First-principles data

crystal, symmetry, method, remark, formation enthalpy [eV per atom], observed
LaRhGa4SiGe, P4mm, LDA, -, -0.55, -
Ga3RuZr2, P63/mmc, r²SCAN, -, -0.65, -
ZnCsI3, C2/m, GGA-PBEsol, -, -1.18, -
ordered MgCo2As0.5P1.5, Amm2, HSE, -, -0.33, -
La4GeSb, P21/m, HSE, doubtful: it includes the strain energy of another functional's geometry, -0.85, -
ScTiPt, P-62m, rev-vdW-DF2, doubtful: it includes the strain energy of another functional's geometry, -0.88, -
Pb3GeTe12, I4/mmm, PET-MAD-S 1.6 (machine-learned potential), -, -0.13, -
langasite-type SnGa5La3O14, -, HSE, -, -2.55, -
HgMgSrBaN, Pmmm, PET-OMat-S (machine-learned potential), -, -0.44, -
WTi5, Cmmm, HSE, -, 0.07, -
In3Zr3Sc, P63/m, LDA, doubtful: it includes the strain energy of another functional's geometry, -0.30, -
ordered W0.5Mo0.5O3, Pm, rev-vdW-DF2, -, -2.15, -
Cu8Pd, I4/mmm, r²SCAN, -, -0.05, -
pyrite palladium diselenide, -, PET-OMat-S (machine-learned potential), -, -0.27, -
FeNbP, Pnma, LDA, doubtful: it includes the strain energy of another functional's geometry, -1.06, -
SrHOI, Pnma, HSE, -, -1.99, -
Rb2LiTiCl6, P-3m1, GGA-PBEsol, -, -1.89, -
Ca3N2, R-3c, LDA, doubtful: it includes the strain energy of another functional's geometry, -1.33, Ca3N2 (Ia-3): formation enthalpy -439.6 kJ/mol (298 K)
AlAg2Y, Fm-3m, MS0, doubtful: it includes the strain energy of another functional's geometry, -0.44, -
Ag7Rh, Fm-3m, SOGGA, -, 0.10, -
ordered Ga0.625Al0.375Sb, Cm, GGA-PBEsol, -, -0.11, -
BiCa2Sb, R3m, r2SCAN+SOC, doubtful: it includes the strain energy of another functional's geometry, -0.95, -
Co4BC, Fdd2, MACE-MPA-0 (machine-learned potential), doubtful: it relaxed to a cell whose proportions differ from the given one's by over 8%, 0.03, -
PtNi3La2Si2Ge2, I212121, r2SCAN+rVV10, -, -0.84, -